DFT results

Crystal, Theory, Remark, "kex,down per path (T = 25 °C) [s⁻¹]", "kex,down per path (T = 100 °C) [s⁻¹]", "kex,down per path (T = 250 °C) [s⁻¹]", "kex,down per path (T = 400 °C) [s⁻¹]"
"a single Rh adatom at an A step (with a square microfacet), with Bi in every second site of its edge, of Rh(111)", transition-state theory on PBEsol, "the same calculation in r2SCAN+rVV10 missed its lab check on barriers; the adatom is metastable, as it's lower once it enters or rearranges the surface; the added element's arrangement is assumed; the prefactor is assumed, and may be tenfold off", 7.1e+07, 5.5e+08, 5.6e+09, 2e+10